Calculated properties

compound & space group & system & method & remark & ⁹¹Zr dipolar hyperfine term T (A∥ = a_iso + 2T) [MHz] \\
\hline
monoclinic ZrO2 & P21/c & vacancy of O next to a vacancy of O, charge +1, spin 1/2, on the O site with 4 Zr at a mean 2.21 Å and the O site with 3 Zr at a mean 2.09 Å, about C1 symmetry, nucleus: Zr with 7 O at 2.05 to 2.28 Å, 6.3 Å from the atom with the most spin & HSE & hardly checked against measurements for such a metal; the orbital term is left out, and may be large; the isotropic part lacks core polarization & -0.52 \\